formula  space group  system  functional  remark  result
Ta2Si  I4/mcm  -  rev-vdW-DF2  -  top of the phonon spectrum, neglecting LO/TO splitting 436 1/cm; ZPE 0.039 eV per atom; lattice vibrational entropy at T = 298 K per mol of formula units 90.3 J/(mol K)
bare Rh(111) slab  -  S atom (in C4H4S; bonded to C, and to 2 Rh of the surface) of reacted thiophene (rearranged), coverage 1.01 per nm²  RPBE ΔSCF on r2SCAN+rVV10 geometries  not checked against measurements; other products may be lower  core-level S 2p3/2 binding-energy shift (relative to S bonded to 2 C in gaseous thiophene, after adding the adsorbate-free surface's work function) -2.38 eV
*CH2CN → *CHCN + *H over Cu(111)  -  -  rev-vdW-DF2  -  d_TS(C-H), breaking bond 1.76 angstrom; magnitude of the imaginary frequency at the transition state in the rigid-slab approximation 1046 1/cm; net Bader charge of the adsorbate at the transition state -0.76 e; zero-point energy contribution to the forward activation barrier -0.20 eV
a-In–Ga–Zn–O with cation ratio In:Ga:Zn = 1:2:1  -  O vacancy holding one H (charge 0; as H on metal; the missing O was bonded to 1 In and 2 Ga; nearest metals Ga at 1.9 Å, In at 2.1 Å, Ga at 2.6 Å, Zn at 2.7 Å and In at 3.3 Å)  LAK on r2SCAN geometries  not checked against measurements; a learned potential made the glass; this form is never the stable one in HSE06  overall ESR hyperfine broadening from In, Ga and H nuclei (standard deviation σ) 218.8 mT; standard deviation σ of the entire In, Ga and H hyperfine pattern in ESR after removing the nucleus with the largest contribution 25.1 mT; participation ratio (PR) of the spin density as a fraction of a roughly 170-atom cell 0.044
Ga1 In1 O4 Zn1  P2/m, monoclinic  Ga_i center, Ga and Zn ordered in rows, charge +2, spin 1/2, about Cs symmetry, nucleus: O with 1 Zn at 2.04 Å and 3 In at 2.10 to 2.16 Å, 2.1 Å from the atom with the most spin, mean of 2 alike  r2SCAN on HSE06 geometries  this charge is never the stable one; the sign means little, as η is near 1  ¹⁷O C_Q -1.71 MHz
fcc Cu(111) / 1 atomic plane of bcc Mo(110) / fcc Cu(111) junction  -  listed from the bottom up, matched at 10:8:10 surface cells, strained by up to 1.1%, each crystal's close-packed rows turned from the last one's by 6° then 6°, the two leads aligned  DFT (r2SCAN)  an idealized interface  interface distance d_int between Mo and the top Cu 2.24 angstrom; shortest interatomic distance between the Mo layer and the Cu above it 2.63 angstrom
amorphous In-Ga oxide (In:Ga = 1:1)  -  Ga atom (bonded to 4 O at 1.81 to 1.89 Å) (the higher in coupling of 2 such), defect-free, quenched sample 2  LAK on r2SCAN geometries  such values missed their lab check; a learned potential made the glass  nuclear quadrupole coupling constant C_Q of ⁷¹Ga 21.4 MHz
gaseous SbOBr2  -  name: dibromooxoantimony  ωB97M-V without VV10//ωB97X-D3(BJ)  -  dipole moment 2.40 D
gaseous BCl2(dmae)  -  name: dichloro(2-dimethylaminoethoxy)borane  ωB97M-V without VV10//ωB97X-D3(BJ)  -  dipole moment 6.96 D
(11-20)-cut slab of B4 (wurtzite, P63mc) AlN with 5 cationic layers and vacuum on both sides  -  bare  one-shot HSE06 on r2SCAN+rVV10 orbitals and geometries  not checked against measurements  surface energy (mean of both faces) 2.46 J m⁻²; excess energy over wurtzite bulk (P63mc) 819.3 meV per cation
uncovered TiN(100) compared with amorphous SiO2 having an OH density of 4.1 nm⁻²  -  initial uptake of ZrCl4 after the inhibitor (dimethylamino)trimethylsilane (100 Pa; a full layer wherever it stays), precursor at 10 Pa  transition-state theory on rev-vdW-DF2//r2SCAN+rVV10 (no better than guessing on published processes)  this method missed its lab check on sticking probabilities; first steps on ideal surfaces, not a film's selectivity; one patch of a glass that a learned potential made; the slab has a lower form; this approach missed its lab check on selectivity; uptake on SiO2 may be too high; uptake on TiN(100) may be too high  lg of the uptake rate on TiN(100) relative to that on SiO2, at 150 °C 15.2; lg of the uptake rate on TiN(100) relative to that on SiO2, at 250 °C 13.4
amorphous SiO2 with 4.1 OH per nm²  -  band of the bend of OH bonded to Si (mixed with the Si-O stretch of OH bonded to Si; motion of the slab's own bonds; the 2nd highest in wavenumber of 4 such; one mode per cell) at the reacting site before the step O-H* + SiMe3(NMe2) → O-SiMe2(NMe2)* + CH4, 1.5 nm² cell  DFT (PBEsol)  not checked against measurements; one small patch, and a learned potential made the glass  infrared intensity I_⊥ (per cell, field perpendicular to the surface plane) 0.0 km/mol
hydroxylated monoclinic ZrO2 (-111) surface with a bridging OH density of 4.5 nm⁻²  -  reaction [C4H12NSi]* + Ru(EtCp)2 → EtCp* + [C4H12NSi]Ru(EtCp)* (Ru(EtCp)2 = bis(ethylcyclopentadienyl)ruthenium) at a full inhibitor layer of bis(dimethylamino)dimethylsilane (bound by SiMe2(NMe2)2 + H* → SiC4H12N* + C2H7N; 2.3 per nm²), 1.33 nm² cell  HSE06-D3(BJ)//r2SCAN+rVV10  not checked against measurements; from a constrained structure, not a true saddle; the reference layer relaxed to a lower form  ΔE_TS (vs. separated reactants) 5.20 eV; E_a from the adsorbed state 5.85 eV
gaseous CuF  -  name: copper monofluoride  binary-encounter-Bethe (BEB) theory on Hartree-Fock orbitals with an ωB97M-V threshold  not checked against measurements; its ionization threshold is unsure; Hartree-Fock's electronic state may differ from DFT's  total electron-impact ionization cross section at 100 eV 4.38 Å²; total electron-impact ionization cross section at 200 eV 4.34 Å²; total electron-impact ionization cross section at 500 eV 3.19 Å²; total electron-impact ionization cross section at 1000 eV 2.15 Å²
Si40O70 model of amorphous SiOₓ with x = 1.75  -  reaction Si-O + NH3 → Si-NH2 + H-O of one molecule with one Si-O bond, at one 1.63 Å bond picked for a low transition state, with the attacked Si bonded to 4 O, and the leaving O to 2 Si at an angle of 137° to the bond  transition-state theory on r2SCAN+rVV10  not checked against measurements; the glass is a bond-switching model; no tunnelling or back reaction  log₁₀ A (pre-exponential factor A in s⁻¹, with zero-point correction, 900 °C) 13.5
Ru at the Cu(111)/Ta2N(0001) coincidence interface (trigonal Ta2N, Ta-terminated)  -  one solute atom per 0.72 nm², matched at 13:9 surface cells, rotated by 13.9°, Ta2N strained by -1.2% and -1.2%  DFT (r2SCAN)  this method missed its lab check; an idealized interface, with no sites tried inside the Ta2N; the conductor would break within itself first  change in Griffith work of interfacial separation per solute atom (Rice-Wang, negative if embrittling), solute on the copper fracture surface 0.90 eV; change in work of separation per unit area (solute on the Cu fracture surface) 0.20 J m⁻²
gas-phase electron-impact dissociative ionization SiClBr2I + e⁻ → I⁺ + SiClBr2 + 2e⁻  -  -  PBE0-D3(BJ)//ωB97X-D3(BJ)  not checked against measurements  0 K thermochemical limit for the reaction 13.33 eV
polar o-ZrO2 co-doped on the cation sublattice with Lu (12.5%) and Nb (12.5%)  -  stress-free, one quasi-random Zr24Lu4Nb4O64 cell, lowest unconstrained path found for polarization reversal in 32 formula units  r2SCAN+rVV10  -  transition-state volume per cation 34.15 Å³; calculated E_gap (at the transition state) 3.57 eV
Ga2 Ir1 Li1  Fm-3m, cubic  r2SCAN structure  LAK + Boltzmann transport with a constant relaxation time  the same calculation in r2SCAN missed its lab check on Hall coefficients for a constant mean free path  normal Hall coefficient at 295 K (low field, negative for n-type conduction) 1.11 ×10⁻¹⁰ m³/C
Ir interstitial in hydrogenated amorphous silicon carbonitride (a-SiCN:H, 39 at.% H)  -  charge -1, Fermi level at mid-gap, mean over cells' lowest sites  r2SCAN+rVV10 on r2SCAN geometries  not checked against measurements; the glass is a bond-switching model  dissolution energy relative to bulk Ir 1.94 eV; solution energy (atomic Ir reference) -5.64 eV
4H-SiC  -  Sn_C center, 4H polytype, hexagonal (h) C site, charge +1, 1 unpaired electron, no free-carrier scattering, 1e20 defects/cm³  PBEsol (partly with r2SCAN force constants) + T-matrix and Boltzmann transport  the same calculation in r2SCAN missed its lab check on dopants that give free carriers; the defect's scattering is probably a little low; leaves out scattering by the defect's spin or reorientation; rough, as its electronic state depends on the k-points; sensitive to a small gap between the defect's levels  mean phonon-defect scattering rate at 2 THz (force-constant perturbation only) 0.89 ns⁻¹; mean phonon-defect scattering rate at 3 THz (force-constant perturbation only) 5.1 ns⁻¹; mean phonon-defect scattering rate at 4 THz (force-constant perturbation only) 20 ns⁻¹; mean phonon-defect scattering rate at 6 THz (force-constant perturbation only) 190 ns⁻¹; mean phonon-defect scattering rate at 8 THz (force-constant perturbation only) 200 ns⁻¹; mean phonon-defect scattering rate at 12 THz (force-constant perturbation only) 110 ns⁻¹
gas-phase dissociative ionization e⁻ + Ir(allyl)(CO)2 → Ir(allyl)(CO)⁺ + CO + 2 e⁻  -  -  PBE0-D3(BJ)//ωB97X-D3(BJ)  not checked against measurements  0 K thermochemical limit for the reaction 10.13 eV
gaseous MoO(NMe2)⁻  -  triplet, anion of: (dimethylamido)oxomolybdenum  r2SCAN-D4//ωB97X-D3(BJ)  -  quintet-state electronic energy with respect to the triplet state 0.03 eV
the reaction Mo(EtCp)* + O* → Mo(cyclo[C(CH2CH2)CHCHCHCH])* + OH* on Mo(110)  -  -  harmonic transition-state theory on r2SCAN+rVV10//rev-vdW-DF2  the same calculation in rev-vdW-DF2 missed its lab check on barriers  log10(k_f/s⁻¹) at 200 °C, per site at unit coverages -7.1; log10(k_f/s⁻¹) at 300 °C, per site at unit coverages -3.7; log10(k_f/s⁻¹) at 400 °C, per site at unit coverages -1.3; log10 of the reverse rate constant in s⁻¹ at 300 °C, per site at unit coverages 1.8
alpha-Al2O3  R-3c  P on Al's site, charge -4  DFT (r2SCAN)  -  atoms-in-molecules (AIM) charge of one aluminum atom 3.1 Å from the defect's center 2.50 e; atoms-in-molecules (AIM) charge of one oxygen atom 4.8 Å from the defect's center -1.65 e
Ru(0001) (clean surface)  -  reaction Ru(C6H6)(chd) → C12H13Ru* + H* (by C-H scission; Ru(C6H6)(chd) = (benzene)(1,3-cyclohexadiene)ruthenium) at a full inhibitor layer of bis(dimethylamino)dimethylsilane (bound by SiMe2(NMe2)2 → SiC6H17N2* + ½ H2; 1.9 per nm²), 1.57 nm² cell, gas at 10 Pa  transition-state theory on optB88-vdW//r2SCAN+rVV10  not checked against measurements; an unconfirmed saddle; assumes that the H is carried off; the inhibitors move aside, over an unknown barrier; with estimated vibrations  log10 of the site-normalized net reaction rate in s⁻¹ at 150 °C, with competing channels neglected -3.1; log10 of the site-normalized net reaction rate in s⁻¹ at 250 °C, with competing channels neglected -2.7; log10 of the site-normalized net reaction rate in s⁻¹ at 350 °C, with competing channels neglected -2.5
single Sb adatom on a free-standing pristine 1H-TaS2 monolayer  -  -  rev-vdW-DF2  the same calculation in r2SCAN+rVV10 missed its lab check  depth of the deepest binding site below the free-atom energy (positive if bound) 2.46 eV; penetration transition-state energy vs. free atom 2.52 eV; energy of the Sb atom at its global minimum site, bulk Sb as reference 0.46 eV; energy relative to bulk Sb at the transition state for passing through 5.44 eV
Ga2O3 (amorphous)  -  Ga atom (bonded to 5 O at 1.90 to 1.97 Å), defect-free, quenched sample 4  LAK on r2SCAN geometries  such values missed their lab check; a learned potential made the glass  nuclear quadrupole coupling constant C_Q of ⁷¹Ga -14.8 MHz
cubic AlP  -  Ge_Al center  r2SCAN with HSE06 band edges  a further charge may be stable; this method missed its lab check  q_max (stable charge states) 1 e; lowest value of q among the stable charge states 0.00 e
the gas-phase ion-pair formation e⁻ + MnCl2 → MnCl⁺ + Cl⁻ + e⁻  -  -  r2SCAN-D4//ωB97X-D3(BJ)  not checked against measurements  0 K thermochemical limit for the reaction 8.87 eV
β-Si3N4(0001) with 6.0 OH and 6.0 NH per nm²  -  reaction Mo(cht)(CO)3 → Mo(cht)(CO)2* + CO (Mo(cht)(CO)3 = tricarbonyl(cycloheptatriene)molybdenum), 1.50 nm² cell, gas at 10 Pa  transition-state theory on optB88-vdW//r2SCAN+rVV10  r2SCAN+rVV10 missed its lab check on sticking probabilities; a higher saddle may lie on the way; the slab has a lower form  Arrhenius activation energy of the surface reaction starting from the adsorbed state at 250 °C 1.44 eV; log10 of the surface reaction rate constant relative to the adsorbed state, k in s⁻¹, T = 250 °C -1.3; lg(k_rev/s⁻¹), T = 250 °C 8.4; log10 of the reactive sticking coefficient at 250 °C -11.8
atomic Cu adsorbed on Al-terminated θ-CuAl2(001) precovered with 4.1 CH3 per nm²  -  1.46 nm² cell  rev-vdW-DF2  the surface itself rearranges; an adsorbed atom has sunk below the surface  d(Cu_ads–Al_surf), shortest 2.37 angstrom; minimum Cu-Cu bond length between adsorbate and surface 2.58 angstrom